First-principles data

r²SCAN + transition-state theory predicts that hydrogen interstitial defect in amorphous In-Ga-Zn oxide of metal composition In:Ga:Zn = 2:1:2 (simulation cell of 161 atoms, sample ID 6) (remark: a learned potential made the glass; not checked against measurements) has a ratio of proton to deuteron diffusion coefficients at 100 °C of 4.7, a ratio of proton to deuteron diffusion coefficients at 200 °C of 3.3, a ratio of proton to deuteron diffusion coefficients at 300 °C of 2.6 and a ratio of proton to deuteron diffusion coefficients at 400 °C of 2.3.
r²SCAN + transition-state theory gives interstitial H in amorphous In-Ga-Zn oxide (In:Ga:Zn = 5:1:6) (162-atom sample no. 1) (remark: a learned potential made the glass; not checked against measurements) a ratio of proton to deuteron diffusion coefficients at 100 °C of 1.6, a ratio of proton to deuteron diffusion coefficients at 200 °C of 1.6 and a ratio of proton to deuteron diffusion coefficients at 300 °C of 1.6.
r²SCAN + transition-state theory gives interstitial H in amorphous In-Ga-Zn oxide (In:Ga:Zn = 2:1:1) (171-atom sample no. 4) (remark: a learned potential made the glass; not checked against measurements) a ratio of proton to deuteron diffusion coefficients at 100 °C of 2.0, a ratio of proton to deuteron diffusion coefficients at 200 °C of 1.8, a ratio of proton to deuteron diffusion coefficients at 300 °C of 1.7 and a ratio of proton to deuteron diffusion coefficients at 400 °C of 1.6.
r²SCAN + transition-state theory gives interstitial hydrogen in amorphous indium tin oxide (In:Sn = 9:1) (simulation cell of 153 atoms, sample ID 1) (remark: a learned potential made the glass; not checked against measurements) a ratio of proton to deuteron diffusion coefficients at 100 °C of 1.6, a ratio of proton to deuteron diffusion coefficients at 200 °C of 1.5, a ratio of proton to deuteron diffusion coefficients at 300 °C of 1.4 and a ratio of proton to deuteron diffusion coefficients at 400 °C of 1.4.
r²SCAN + transition-state theory gives interstitial hydrogen in amorphous indium silicon oxide (In:Si = 14:1) (simulation cell of 152 atoms, sample ID 1) (remark: a learned potential made the glass; not checked against measurements) a ratio of proton to deuteron diffusion coefficients at 100 °C of 1.4, a ratio of proton to deuteron diffusion coefficients at 200 °C of 1.4, a ratio of proton to deuteron diffusion coefficients at 300 °C of 1.4 and a ratio of proton to deuteron diffusion coefficients at 400 °C of 1.4.
r²SCAN + transition-state theory gives hydrogen interstitial defect in amorphous In-Ga-Zn oxide of metal composition In:Ga:Zn = 2:2:1 (simulation cell of 168 atoms, sample ID 6) (remark: a learned potential made the glass; not checked against measurements) a ratio of proton to deuteron diffusion coefficients at 100 °C of 2.7, a ratio of proton to deuteron diffusion coefficients at 300 °C of 1.3 and a ratio of proton to deuteron diffusion coefficients at 400 °C of 1.2.
r²SCAN + transition-state theory predicts that interstitial H in amorphous In-Ga oxide (In:Ga = 1:5) (180-atom sample no. 2) (remark: a learned potential made the glass; not checked against measurements) has a ratio of proton to deuteron diffusion coefficients at 100 °C of 1.0 and a ratio of proton to deuteron diffusion coefficients at 200 °C of 1.0.